Computed values

When Ge2 Sn1 Te3 [#8] is calculated with DFT (PBEsol) (remark: without LO-TO splitting), the top optical phonon is 140 cm⁻¹.
When NaRhCl6 [R-3] is calculated with hybrid DFT (HSE06) (remark: without LO-TO splitting), the top optical phonon is 335 cm⁻¹.
When barium strontium indium oxide (BaSrIn$_4$O$_8$) [#162] is calculated with MACE-MPA-0 (machine-learned potential) (remark: without LO-TO splitting), the top optical phonon is 722 cm⁻¹.
We ran hybrid DFT (HSE06) on CuPd$_2$Sn intermetallic [#225] (using the HfPd$_2$Sn cell parameters) (remark: without LO-TO splitting) and found that its top optical phonon is 121 cm⁻¹.
We ran DFT (PBEsol) on BaOsO3 [Pm-3m] (at 4 GPa) (remark: without LO-TO splitting) and found that its top optical phonon is 633 cm⁻¹.
When As1 Ca1 Na1 O4 [#82] is calculated with DFT (PBEsol) (remark: without LO-TO splitting), the top optical phonon is 808 cm⁻¹.
We ran DFT (r2SCAN) on WGe$_2$ (tungsten digermanide) [#139] (+1% [110] uniaxial strain) (remark: without LO-TO splitting) and found that its top optical phonon is 272 cm⁻¹.
When Mg2HgZnSe4 [P3m1] is calculated with DFT (r2SCAN) (remark: without LO-TO splitting), the top optical phonon is 317 cm⁻¹.
We ran PET-OMat-S (machine-learned potential) on V2Fe [C2/c] (on the lattice of Mn2Fe) (remark: without LO-TO splitting) and found that its top optical phonon is 392 cm⁻¹.
When FeGa intermetallic [#221] is calculated with DFT (PBEsol) (remark: without LO-TO splitting), the top optical phonon is 264 cm⁻¹.
When magnesium cadmium selenide (MgCdSe$_2$) [#31] is calculated with PET-OMAD-S (machine-learned potential) (remark: without LO-TO splitting), the top optical phonon is 269 cm⁻¹.
We ran DFT (PBEsol) on barium ruthenium arsenide (BaRuAs) [#129] (-1% biaxial strain parallel to (001)) (remark: without LO-TO splitting) and found that its top optical phonon is 272 cm⁻¹.
We ran PET-OMat-S (machine-learned potential) on Ni$_2$CuSn intermetallic [#194] (remark: without LO-TO splitting) and found that its top optical phonon is 245 cm⁻¹.
When Ge1 O8 Sn3 [#115] (under an applied pressure of 10 GPa) is calculated with r²SCAN+D3(BJ)-ATM (remark: without LO-TO splitting), the top optical phonon is 860 cm⁻¹.
When Mo1 S1 Se3 V1 [#156] (using the TaMoSSe$_3$ cell parameters) is calculated with rVV10 (remark: without LO-TO splitting), the top optical phonon is 392 cm⁻¹.
We ran DFT-LDA on ScI$_3$ (scandium(III) iodide) [#148] (+3% biaxial strain parallel to (0001)) (remark: without LO-TO splitting) and found that its top optical phonon is 253 cm⁻¹.